Computed values

tetragonal thorium chromium silicide (ThCr2Si2) [I4/mmm]; r²SCAN; mean Bader charge (Th) 1.69 e; mean Bader charge (Cr) 0.42 e; mean Bader charge (Si) -1.27 e
tetragonal Mn2FeAl intermetallic [P4mm]; r²SCAN; interband ε2 (0.5 eV) 64; interband ε2 (0.75 eV) 43; interband ε2 (1 eV) 37; interband ε2 (1.25 eV) 30; interband ε2 (1.5 eV) 24; interband ε2 (2 eV) 21
tetragonal strontium niobium oxide (Sr2NbO4) [I4/mmm]; r²SCAN; mean Bader basin volume (Sr) 17.0 Å³; mean Bader basin volume (Nb) 9.7 Å³; mean Bader basin volume (O) 14.6 Å³
tetragonal beryllium gallium sulfide (BeGa2S4) [I-4]; HSE; calculated band gap 3.9 eV
monoclinic lanthanum scandium aluminum sulfide (La2ScAlS6) [P21/c]; r²SCAN; hole mass (at 11° from c) 0.41 m_e; hole mass (along b) 1.1 m_e; hole mass (at 11° from the normal to the bc plane) 1.7 m_e
tetragonal Cr3CoIr4 intermetallic [I4/mmm]; r²SCAN; mean Bader charge (Cr) 0.98 e; mean Bader charge (Co) 0.33 e; mean Bader charge (Ir) -0.82 e
hexagonal Mg2Cu3In3 intermetallic [P63/mcm]; r²SCAN; electrons per atom (filled shells, Cu 3d) 9.8; band centre from the Fermi level (filled shells, Cu 3d) -3.49 eV; electrons per atom (filled shells, In 5s) 1.4; band centre from the Fermi level (filled shells, In 5s) -5.53 eV; electrons per atom (filled shells, In 5p) 2.5; band centre from the Fermi level (filled shells, In 5p) -3.24 eV
tetragonal Ca5Pt2Ag intermetallic [I4/mcm]; r²SCAN; reflectance (450 nm) 44 %; reflectance (550 nm) 59 %; reflectance (633 nm) 64 %; reflectance (650 nm) 64 %
tetragonal barium cobalt germanide (BaCoGe) [P4/nmm]; r2SCAN+rVV10; log moment slope with log volume 0.49; hydrostatic bulk modulus 23.4 GPa
tetragonal La2Ag2O2SeS [P4mm]; r²SCAN; field gradient Vzz (Se) 10.7 ×10²¹ V/m²; field gradient's asymmetry (Se) 0.00; field gradient Vzz (S) 2.66 ×10²¹ V/m²; field gradient's asymmetry (S) 0.00; quadrupole coupling size (S) 4.46 MHz; highest NQR line (S) 2.23 MHz
tetragonal scandium gallium sulfide (Sc8GaS4) [I4/m]; r²SCAN; states at the Fermi level per eV per atom of its element (Sc 3d) 0.62; states at the Fermi level per eV per atom of its element (Ga 4s) 0.013; states at the Fermi level per eV per atom of its element (Ga 4p) 0.18; states at the Fermi level per eV per atom of its element (S 3p) 0.045
rhombohedral palladium platinum antimonide (PdPt3Sb8) [R-3]; r²SCAN; bulk modulus 111 GPa
triclinic C8H9BrF3NO [P1]; r2SCAN+rVV10; energy above hull 280 meV/atom; cohesive energy 4.58 eV/atom; density 1.97 g/cm³
monoclinic LiInAs2O7 [C2]; r²SCAN; energy above hull 5 meV/atom; cohesive energy 4.34 eV/atom; density 4.57 g/cm³
tetragonal yttrium iridium palladium germanide (Y2IrPd3Ge4) [P4mm]; r²SCAN; colour CIELAB (L*) 74; colour CIELAB (a*) 8; colour CIELAB (b*) 13; colour CIELAB (C*) 15
orthorhombic WCrCoIr intermetallic [Pmmm]; r²SCAN; mean Bader charge (W) 0.65 e; mean Bader charge (Cr) 0.76 e; mean Bader charge (Co) -0.16 e; mean Bader charge (Ir) -1.24 e
trigonal RbLiSeCl6 [P312]; r2SCAN+rVV10; energy above hull 68 meV/atom; cohesive energy 2.70 eV/atom; density 2.48 g/cm³
monoclinic Ba5TeS4 [C2/m]; GW (G0W0@r2SCAN); calculated least direct gap 3.41 eV; quasiparticle weight at valence top 0.78; quasiparticle weight at conduction bottom 0.82; calculated band gap with spin-orbit coupling 3.14 eV; calculated least direct gap with spin-orbit coupling 3.31 eV
Fe3Sn2Ge [P6/mmm]; HSE; calculated band gap 0.0 eV
Cs2PbTa2O7 [Imm2]; r²SCAN; volume 16 Å³ per atom
tetragonal La6ScMg intermetallic [P4/mmm]; r²SCAN; log moment slope with log volume 3.81; hydrostatic bulk modulus 26.5 GPa
monoclinic tridymite (SiO2) [Cc]; r2SCAN + spin-orbit coupling; valence spin splitting 0.00 meV; conduction spin splitting 0.00 meV
rhombohedral sodium erbium zirconium sulfide (Na3Er3ZrS8) [R-3m]; HSE (remark: 4f levels left out); calculated least direct gap 2.75 eV
K2Ag2PuS4 [C2/m]; r²SCAN; mean Bader charge (K) 0.83 e; mean Bader charge (Ag) 0.31 e; mean Bader charge (Pu) 1.93 e; mean Bader charge (S) -1.05 e